At the VASP (HSE06 on PBE+U geometries) level, As in GaN shows a trap level above the valence band edge of 0.5868 eV, a log10(cp) of -6.92 cm³/s, a T_peak (DLTS) of 284 K and an emission energy of 2.40 eV.